Simulation summary

hexagonal Ga1 In1 S2 (space group P6̄m2) | r2SCAN+D3(BJ)-ATM (remark: without LO-TO splitting) | highest Γ-point phonon frequency 339 1/cm